DFT results

C7H6NNaO3S2 (P212121), (011)-oriented surface, outermost layer H, subsurface O (out of NaCHO2N), CH, O, S (out of CS), a half-occupied layer of C2H4, C (out of CS), C2HO, NaCHON (out of NaCHO2N), C and C2H2S / r²SCAN+rVV10 / energy of occupied surface states above the valence band maximum: 0.41 eV / mean of the two principal surface stresses (tension positive): 0.1 N/m
LaPd2Al2 (P4/nmm), (001) surface, ending in La over Pd / r2SCAN / work function Φ: 2.18 eV